Simulation summary

the aqueous cleavage of the Si-N bond of Si(NH2)2-NH in the ring Si(NH2)2NH(SiH2NH) (a cluster model of silicon nitride) by F⁻, 3 further explicit waters, etchant at 1 mol/L, associative path / DLPNO-CCSD(T)/CBS//B3LYP-D4 plus ωB97M-V/SMD solvation (remark: this method missed its lab check) / relative Gibbs energy of the pre-reactive complex (25 °C, separated reactants as zero) 36.5 kJ mol⁻¹ / ΔG_TS1 relative to the sum of the isolated reactants (Si–F bond making, T = 25 °C) 61.9 kJ mol⁻¹ / free-energy difference at 25 °C (first intermediate, an adduct, minus separated reactants) 23.0 kJ mol⁻¹ / free energy of the hydrogen-transfer transition state TS2 with respect to the isolated reactants at 25 °C 34.2 kJ mol⁻¹ / ΔG of the second intermediate vs. separated reactants (adduct, 25 °C) 24.8 kJ mol⁻¹ / ΔG of the product complex vs. separated reactants (25 °C) -57.0 kJ mol⁻¹
the aqueous cleavage of the Ge-Si bond of Ge(SiH3)(OH)2-SiH3 (a cluster model of SiGe) by OH⁻, 3 further explicit waters, etchant at 1 mol/L, associative path / r2SCAN-D4/SMD//B3LYP-D4 (remark: this method missed its lab check) / relative Gibbs energy of the pre-reactive complex (25 °C, separated reactants as zero) 1.7 kJ mol⁻¹ / G(TS1) − G(separated reactants) for Ge–O bond formation with H transfer at 25 °C 27.8 kJ mol⁻¹ / free-energy difference at 25 °C (first intermediate, an adduct, minus separated reactants) 22.1 kJ mol⁻¹ / Gibbs energy of the Ge–Si cleavage transition state (TS2) at 25 °C measured from the reactants at infinite separation 71.3 kJ mol⁻¹ / ΔG(separated reactants → Int2) at 25 °C, with the bond cleaved and a new substituent on the central atom 66.4 kJ mol⁻¹ / TS3 free energy referenced to the free reactants (H transfer, 25 °C) 62.9 kJ mol⁻¹
the aqueous cleavage of the Si-C bond of SiF3-CH3 (a cluster model of a low-k organosilicate) by acid hydrolysis with H3O⁺, 2 further explicit waters, etchant at 1 mol/L, associative path / ωB97M-V/SMD//B3LYP-D4 (remark: this method missed its lab check; probably too high, as the hydronium must stay beside the bond) / relative Gibbs energy of the pre-reactive complex (25 °C, separated reactants as zero) 37.1 kJ mol⁻¹ / G(adduct intermediate) − G(separated reactants) at 25 °C 65.7 kJ mol⁻¹ / Gibbs energy of the second transition state relative to the separated reactants (Si-O forms, Si-C breaks and 2 H transfers, 25 °C) 186.5 kJ/mol / ΔG of the product complex vs. separated reactants (25 °C) -22.0 kJ mol⁻¹
the aqueous cleavage of the Si-O bond of Si(OH)3-OH by HF, 2 further explicit waters, etchant at 1 mol/L, associative path / LC-ωPBE-D3(BJ)/SMD//B3LYP-D4 (remark: this method missed its lab check) / relative Gibbs energy of the pre-reactive complex (25 °C, separated reactants as zero) 26.8 kJ mol⁻¹ / G_rel of the 1st TS (Si–F formation with 2-fold H transfer, 25 °C, separated reactants as reference) 70.0 kJ mol⁻¹ / free-energy difference at 25 °C (first intermediate, an adduct, minus separated reactants) 55.7 kJ mol⁻¹ / ΔG of the second intermediate vs. separated reactants (adduct, 25 °C) 27.8 kJ mol⁻¹ / G_rel of the 3rd TS (Si-O bond-breaking step, T = 25 °C, zero at isolated reactants) 31.7 kJ mol⁻¹ / ΔG of the product complex vs. separated reactants (25 °C) 4.1 kJ mol⁻¹
aqueous oxidation of the Ge-H bond of GeH(GeH3)2-H (a cluster model of germanium) by H2O2 with HCl, concerted oxidation pathway, 3 extra explicit waters, 1 mol L⁻¹ pre-associated etchant / PBE0-D3(BJ)/SMD//B3LYP-D4 (remark: this method missed its lab check) / relative Gibbs energy of the pre-reactive complex (25 °C, separated reactants as zero) 25.5 kJ mol⁻¹ / Gibbs energy at 25 °C of the activated complex (forming Ge···O and H···O, breaking Ge···H and O···O) minus that of the isolated reactants 104.0 kJ mol⁻¹ / ΔG of the product complex vs. separated reactants (25 °C) -356.5 kJ mol⁻¹
aqueous cleavage of the Hf-O bond of Hf(OH)3-OTi(OH)3 (a cluster model of doped or mixed HfO2) by acid hydrolysis with H3O⁺, explicit solvation by 3 extra waters, 1 molar etchant, hydrolytic mechanism / PBE0-D3(BJ)/SMD//B3LYP-D4 (remark: this method missed its lab check; includes the metal's uptake of water; the metal may hold too few waters; forms with a further bridge, which can be much lower, were left out) / relative Gibbs energy of the pre-reactive complex (25 °C, separated reactants as zero) -60.6 kJ mol⁻¹ / Gibbs free energy of activation for Hf–O bond cleavage at 25 °C relative to the separated reactants 7.9 kJ mol⁻¹ / ΔG of the product complex vs. separated reactants (25 °C) -37.0 kJ mol⁻¹
wet-etch step in which aqueous HF2⁻ and NH4⁺ together break the Si-O bond of the SiO2 model Si(OH)3-OSiH3, with 3 extra water molecules treated explicitly, 1 mol L⁻¹ preassembled etchant, via an associative pathway / ωB97M-V/C-PCM//B3LYP-D4 (remark: this method missed its lab check) / relative Gibbs energy of the pre-reactive complex (25 °C, separated reactants as zero) 11.7 kJ mol⁻¹ / ΔG_TS1 relative to the sum of the isolated reactants (Si–F bond making, T = 25 °C) 52.1 kJ mol⁻¹ / free-energy difference at 25 °C (first intermediate, an adduct, minus separated reactants) 36.1 kJ mol⁻¹ / ΔG of the second intermediate vs. separated reactants (adduct, 25 °C) 35.1 kJ mol⁻¹ / G_rel of the 3rd TS (Si-O bond-breaking step, T = 25 °C, zero at isolated reactants) 43.0 kJ mol⁻¹ / ΔG of the product complex vs. separated reactants (25 °C) 13.6 kJ mol⁻¹
oxidation of the Si-Si linkage in SiH(SiH3)2-SiH3 (a molecular model of silicon) in aqueous media with H2O2 as the oxidant, 3 additional explicit water molecules, 1 M etchant, stepwise oxidation / r2SCAN-D4/SMD//B3LYP-D4 (remark: this method missed its lab check) / relative Gibbs energy of the pre-reactive complex (25 °C, separated reactants as zero) 28.3 kJ mol⁻¹ / Gibbs free energy of the intermediate (bond intact) relative to the separated reactants at 25 °C 85.3 kJ mol⁻¹ / G(TS2) − G(separated reactants) for Si–O bond making, Si–Si and O–O bond breaking and H transfer at 25 °C 86.1 kJ mol⁻¹ / ΔG of the product complex vs. separated reactants (25 °C) -438.8 kJ mol⁻¹